Within DFT-r2SCAN, Al2NP [Cm] ([100] axis strained uniaxially by -2%) is found to have an energy relative to the unstrained structure of 4.408 meV per atom and an applied uniaxial stress (σ > 0 for tension) of -4.737 GPa.
Within GFN1-xTB (tight binding), GaAl2P3 [I-4m2] ([001] axis strained uniaxially by +2.4%) is found to have an energy relative to the unstrained structure of 2.678 meV per atom and an applied uniaxial stress (σ > 0 for tension) of 1.690 GPa.